crystal	space group	theory	result
NbZrGe2As2	P4mm	optB88-vdW	density of states within about 0.2 eV of the Fermi level 0.292 states/eV per atom
HfNb3O6	R-3	DFT-PBEsol	bulk modulus 147 GPa